First-principles data

compound & symmetry & case & method & remark & result \\
\hline
diamond cubic Si & #227 & arsenic–chlorine complex (As$_\text{Si}$–Cl$_\text{i}$), spin state with total moment 1 μB for defect charge +1 and 0 μB for defect charge 0, metastable form of the defect at charge +1 & HISS & it has rearranged away from the named sites; one charge is never the lowest (negative U); such barriers missed their lab check, and real ones can be far lower & Marcus barrier height for electron trapping at the defect with charge +1 0.38 eV; classical h⁺ capture barrier (CCD curve crossing, q$_{initial}$ = 0) 0.00 eV; hole capture barrier from Marcus theory (initial charge state 0) 0.00 eV \\
zinc-blende GaAs & - & zinc–vacancy complex (Zn$_\text{Ga}$–v$_\text{As}$), spin state with total moment 1 μB for defect charge +1 and 0 μB for defect charge 0, metastable form of the defect at charge 0 & HISS & one charge is never the lowest (negative U); other motions may carry the capture; one vibration describes it poorly; from an extrapolated curve; such barriers missed their lab check, and real ones can be far lower & Marcus barrier height for electron trapping at the defect with charge +1 0.09 eV \\
β-SiC & - & silicon self-interstitial, total magnetic moment 1 μB for q = +3 and 2 μB for q = +2 & HISS & the spin is unsure; depends on the cell's size; such barriers missed their lab check, and real ones can be far lower & Marcus barrier height for electron trapping at the defect with charge +3 0.29 eV \\
ordered Hf$_{0.5}$Zr$_{0.5}$O$_2$ & #7 & tungsten–hydrogen complex (W$_\text{Hf}$–H$_\text{i}$), spin state with total moment 2 μB for defect charge +1 and 1 μB for defect charge 0, metastable form of the defect at charge +1 & r2SCAN meta-GGA & a lower electronic state was found; one vibration describes it poorly; from an extrapolated curve; such barriers missed their lab check, and real ones can be far lower & Marcus barrier height for electron trapping at the defect with charge +1 0.07 eV \\
beta-Ga2O3 & C2/m & Zr on Ga's site next to a vacancy of O, on the Ga site with 6 O neighbours at a mean 2.00 Å and the O site with 4 Ga neighbours at a mean 2.01 Å, net spin 1 μB at charge +2 and 0 μB at charge +1, in a metastable form at charge +2 and +1 & HISS & one charge is never the lowest (negative U); the pair isn't bound at some charges; such barriers missed their lab check, and real ones can be far lower & Marcus barrier height for electron trapping at the defect with charge +2 0.19 eV \\
wurtzite GaN & P63mc & Zn on Ga's site next to a vacancy of Ga, net spin 3 μB at charge -1 and 2 μB at charge -2 & HISS & the spin is unsure; the pair isn't bound at some charges; such barriers missed their lab check, and real ones can be far lower & Marcus barrier height for electron trapping at the defect with charge -1 0.56 eV; hole capture barrier from Marcus theory (initial charge state -2) 0.69 eV \\
C & Fd-3m & Au on C's site, net spin 2 μB at charge -1 and 1 μB at charge -2 & DD-r2SCAN & such barriers missed their lab check, and real ones can be far lower & Marcus barrier height for electron trapping at the defect with charge -1 0.65 eV \\
c-In$_2$O$_3$ & - & nitrogen–vacancy complex (N$_\text{O}$–v$_\text{In}$), In site in a shell of 6 O, mean radius 2.19 Å, charge states +3 and +2 with net moments of 1 μB and 0 μB respectively & HSE06 hybrid DFT & it has rearranged away from the named sites; one charge is never the lowest (negative U); the same atoms are lower as another defect; from an extrapolated curve; such barriers missed their lab check, and real ones can be far lower & Marcus barrier height for electron trapping at the defect with charge +3 0.45 eV \\
monoclinic ZrO2 & P21/c & interstitial C, net spin 1 μB at charge -1 and 0 μB at charge -2, in a metastable form at charge -2 & DD-r2SCAN & one charge is never the lowest (negative U); the host also self-traps holes; such barriers missed their lab check, and real ones can be far lower & hole capture barrier from Marcus theory (initial charge state -2) 1.76 eV \\
anatase TiO$_2$ & - & substitutional nickel impurity at the titanium site, total magnetic moment 1 μB for q = -1 and 2 μB for q = -2 & DD-r2SCAN & from an extrapolated curve; such barriers missed their lab check, and real ones can be far lower & Marcus barrier height for electron trapping at the defect with charge -1 0.26 eV \\